Computed values

At the HSE level, neutral H at an interstitial site in Ti<sub>3</sub>IrO in I4/mcm, #140 (30-atom simulation cell) shows an electronic density of states near the Fermi level (within about 0.4 eV) of 0.508 states/eV per atom.
At the TM level, Rh<sub>2</sub>NiInC in P4/mmm, #123 shows an electronic density of states near the Fermi level (within about 0.4 eV) of 0.586 states/eV per atom.
At the r²SCAN+rVV10 level, Mg<sub>2</sub>In<sub>4</sub>Ga in P1, #1 shows an electronic density of states near the Fermi level (within about 0.4 eV) of 0.383 states/eV per atom.
According to EV93, a neutral N interstitial in Ca<sub>4</sub>Pd<sub>2</sub>N in I4/mmm, #139 (35-atom simulation cell) has an electronic density of states near the Fermi level (within about 0.4 eV) of 0.360 states/eV per atom.
At the HSE06+D3(BJ) level, a neutral Se-on-S antisite (site 3 of 3) in Pt5S3Se6Te in P3m1 (45-atom cell) shows an electronic density of states near the Fermi level (within about 0.4 eV) of 0.186 states/eV per atom.
According to r²SCAN, Fe substituting for Pt in HfIrPtNi in Pmmm (1 in 8) has an electronic density of states near the Fermi level (within about 0.4 eV) of 0.440 states/eV per atom, a spin polarization P close to the Fermi level of -36.18 %, a total spin magnetic moment of the cell of 7.198 μ_B and a largest atomic spin magnetic moment of 2.826 μ_B.
At the mBEEF level, Y<sub>3</sub>PdIn<sub>5</sub> in P31m, #157 shows an electronic density of states near the Fermi level (within about 0.4 eV) of 0.328 states/eV per atom.
According to r²SCAN+D3(BJ)-ATM, Ga<sub>4</sub>NAs<sub>3</sub> in Amm2, #38 has an electronic density of states near the Fermi level (within about 0.4 eV) of 0.111 states/eV per atom.
At the GGA-PBEsol level, a neutral Cu monovacancy in CuAl<sub>2</sub>O<sub>4</sub> spinel (28-atom simulation cell) shows an electronic density of states near the Fermi level (within about 0.4 eV) of 0.467 states/eV per atom, a spin polarization P close to the Fermi level of -72.86 %, a total spin magnetic moment of the cell of 5 μ_B and a largest atomic spin magnetic moment of 0.772 μ_B.
According to HSE, a Ni atom occupying a Pt lattice site in Rh<sub>7</sub>Pt in Fm-3m, #225 (1 in every 4 substituted) has an electronic density of states near the Fermi level (within about 0.4 eV) of 0.953 states/eV per atom.
According to TM, neutral Mg on the Au site in MgSc<sub>2</sub>Au in P4/mmm, #123 (32-atom simulation cell) has an electronic density of states near the Fermi level (within about 0.4 eV) of 0.756 states/eV per atom.
At the HISS level, neutral Pt on the Al site (site 1 of 5) in Pt<sub>3</sub>Cu<sub>2</sub>Al<sub>10</sub> in C2/m, #12 (45-atom simulation cell) shows an electronic density of states near the Fermi level (within about 0.4 eV) of 0.306 states/eV per atom.
At the r²SCAN+SOC level, CaYSc2Se4 in P2/m shows an electronic density of states near the Fermi level (within about 0.4 eV) of 0.502 states/eV per atom.
At the MS0 level, K substituting for Sr in SrMg6Al2 in P4/mmm (1 in 4) shows an electronic density of states near the Fermi level (within about 0.4 eV) of 0.395 states/eV per atom.
According to LDA, Cu3Au-type TiIr<sub>3</sub> has an electronic density of states near the Fermi level (within about 0.4 eV) of 0.686 states/eV per atom.
At the GGA-PBEsol level, Pb substituting for In (site 1 of 2) in Pd12In3Sn in P4/mmm (1 in 6) shows an electronic density of states near the Fermi level (within about 0.4 eV) of 0.695 states/eV per atom.
At the r²SCAN level, neutral Al on the Nb site in SrNbIr<sub>2</sub>Al in I-4m2, #119 (25-atom simulation cell) shows an electronic density of states near the Fermi level (within about 0.4 eV) of 0.633 states/eV per atom.
At the HSE level, a neutral Ag monovacancy (next to 4 Ag and 8 Au) in Au<sub>7</sub>Ag<sub>5</sub> in C2/m, #12 (36-atom simulation cell) shows an electronic density of states near the Fermi level (within about 0.4 eV) of 0.220 states/eV per atom.
According to GGA-PBEsol, TiTaNi<sub>2</sub>Al<sub>4</sub> in Pmm2, #25 has an electronic density of states near the Fermi level (within about 0.4 eV) of 0.718 states/eV per atom, a G<sub>Hill</sub> of 49.88 GPa, a Hill-averaged Young's modulus of 134.4 GPa, a Poisson's ratio from the Hill-averaged bulk and shear moduli of 0.347, a polycrystalline longitudinal elastic wave velocity v<sub>l</sub> of 5.661 km/s and a polycrystalline transverse sound velocity of 2.739 km/s.
According to HISS, A15 V<sub>3</sub>Ge in Pm-3n, #223 has an electronic density of states near the Fermi level (within about 0.4 eV) of 0.758 states/eV per atom.
At the GGA-PBEsol level, a neutral Cu monovacancy in Ni<sub>2</sub>Cu<sub>3</sub>Al<sub>3</sub> in P-62m, #189 (24-atom simulation cell) shows an electronic density of states near the Fermi level (within about 0.4 eV) of 0.337 states/eV per atom.
At the r²SCAN level, Sc substituting for Ir in B2 IrAl in Pm-3m (6.25% Sc) shows an electronic density of states near the Fermi level (within about 0.4 eV) of 0.383 states/eV per atom.
According to r²SCAN+D3(BJ), a Sb atom occupying a Pt lattice site (site 2 of 2) in ZrTa<sub>2</sub>Pt<sub>2</sub>Se<sub>10</sub> in P3m1, #156 (1 in every 6 substituted) has an electronic density of states near the Fermi level (within about 0.4 eV) of 0.336 states/eV per atom.
At the GGA-PBEsol level, neutral Pd on the Mg site (next to 2 Ca, 9 Mg and 1 Pd) in CaMg<sub>11</sub>Pd in P-1, #2 (26-atom simulation cell) shows an electronic density of states near the Fermi level (within about 0.4 eV) of 0.484 states/eV per atom.
At the r²SCAN level, Fe<sub>4</sub>CoAl in P4/mmm, #123 shows an electronic density of states near the Fermi level (within about 0.4 eV) of 0.579 states/eV per atom, a spin polarization P close to the Fermi level of -48.39 % and a largest atomic spin magnetic moment of 2.910 μ_B.
According to HSEsol, Rh<sub>2</sub>PtIn in P4/mmm, #123 has an electronic density of states near the Fermi level (within about 0.4 eV) of 0.527 states/eV per atom.
According to HSEsol, Sr6AgCu in P-31c has an electronic density of states near the Fermi level (within about 0.4 eV) of 0.767 states/eV per atom.
According to GGA-PBEsol, Sr4Zn3Ge in Pmm2 has an electronic density of states near the Fermi level (within about 0.4 eV) of 0.775 states/eV per atom.
According to HISS, In<sub>3</sub>Sn<sub>4</sub> in I4/mmm, #139 has an electronic density of states near the Fermi level (within about 0.4 eV) of 0.432 states/eV per atom.
At the GGA-PBEsol level, ZrV<sub>4</sub>Ru<sub>5</sub> in P4/mmm, #123 shows an electronic density of states near the Fermi level (within about 0.4 eV) of 1.147 states/eV per atom.
At the mBEEF level, a neutral Mg vacancy in Mg2Pt5Cu in I4/mmm (32-atom cell) shows an electronic density of states near the Fermi level (within about 0.4 eV) of 0.648 states/eV per atom.
According to r²SCAN, a Si atom occupying a P lattice site in NiAs-type AlP in P6<sub>3</sub>/mmc, #194 (6.25% Si doping) has an electronic density of states near the Fermi level (within about 0.4 eV) of 0.198 states/eV per atom.